compound	space group	theory	remark	average volume per atom [Å3/atom]
SrLaZnNbO6	P1	DFT (r2SCAN)	doubtful	13